First-principles data

Q: What does PBEsol on HSE06 geometries give for a Nb–Ba defect pair (Nb(Hf)–Ba(Hf)) in baddeleyite-type HfO2 (charge 0, spin 1/2, about C1 symmetry, nucleus: Ba with 8 O at 2.41 to 3.27 Å, part of the defect, 4.42 Å from the atom with the most spin) (remark: this charge is never the stable one; the isotropic part lacks core polarization)?
A: The isotropic ¹³⁷Ba hyperfine coupling a is 76.2 MHz and the anisotropic ¹³⁷Ba hyperfine parameter b (A∥ = a + 2b) is 33.0 MHz.